Calculated properties

When Ni₆GeSi₂ (space group P-62m, hexagonal) is calculated with PBEsol, the heat of formation is -0.52 eV/atom.